{"formula": "adsorbed niobium cluster of 6 atoms on clean ZrN(100)", "case": "most stable flat-lying geometry", "xc": "r2SCAN+rVV10", "shortest Nb-Nb distance within the cluster [Å]": 2.45, "shortest distance to a surface N atom [Å]": 2.09, "net Bader charge on the cluster [e]": 0.21, "net Hirshfeld spin moment on the cluster [μB]": 2.8, "adhesion energy against the free cluster frozen in this shape (positive if bound) [eV]": 18.11}
{"formula": "Al(111)-supported Nb4 cluster", "case": "most stable 3D or vertical isomer", "xc": "r2SCAN+rVV10", "shortest Nb-Nb distance within the cluster [Å]": 2.26, "shortest distance to a surface Al atom [Å]": 2.54, "net Hirshfeld spin moment on the cluster [μB]": 0.0, "adhesion energy against the free cluster frozen in this shape (positive if bound) [eV]": 8.55}
{"formula": "Nb_2 cluster on Ru(0001) with a 1/4 ML (2×2) O overlayer in hcp hollow sites", "case": "energetically lowest form found, including reactive binding to the surface", "xc": "r2SCAN+rVV10", "remark": "it reacts with the surface, and a lower structure may well be missing; the slab's magnetism may be an artefact", "shortest Nb-Nb distance within the cluster [Å]": 3.04, "shortest distance to a surface O atom [Å]": 1.80, "net Bader charge on the cluster [e]": 3.72, "net Hirshfeld spin moment on the cluster [μB]": 0.0, "adhesion energy against the free cluster frozen in this shape (positive if bound) [eV]": 15.01}
{"formula": "adsorbed niobium cluster of 2 atoms on the clean W-terminated WC(0001) surface", "case": "most stable flat-lying geometry", "xc": "r2SCAN+rVV10", "shortest Nb-Nb distance within the cluster [Å]": 2.33, "shortest distance to a surface W atom [Å]": 2.61, "net Bader charge on the cluster [e]": 0.41, "net Hirshfeld spin moment on the cluster [μB]": 0.0, "adhesion energy against the free cluster frozen in this shape (positive if bound) [eV]": 8.92}
{"formula": "Ir(111)-supported Nb5 cluster", "case": "most stable flat-lying geometry", "xc": "r2SCAN+rVV10", "shortest Nb-Nb distance within the cluster [Å]": 2.79, "shortest distance to a surface Ir atom [Å]": 2.46, "net Bader charge on the cluster [e]": 3.73, "net Hirshfeld spin moment on the cluster [μB]": 3.0, "adhesion energy against the free cluster frozen in this shape (positive if bound) [eV]": 22.42}